Calculated properties

Formula & Symmetry & Method & Remark & Result \\
\hline
BaH$_6$IrLi & F$\bar{4}$3m & DFT-HSE06 & - & computed band gap 3.88 eV \\
NaTbSiO$_{4}$ & No. 62 & DFT-r2SCAN & without LO-TO splitting & top optical phonon 1036 cm-1 \\